Computed values

We ran GGA-PBE on Hf3P2Se2S (space group Amm2) (at 4.5 GPa) and found that its lattice constant a is 3.455 Å, its lattice constant b is 12.44 Å, its lattice constant c is 7.244 Å, its density is 8.397 g/cm³, its mean distance to the nearest neighbour is 2.565 Å and its shortest distance from Se to its first shell of neighbours is 2.567 Å.
We ran GGA-PBE on V3MoRu2B (space group Fd-3m) and found that its lattice constant a is 11.46 Å.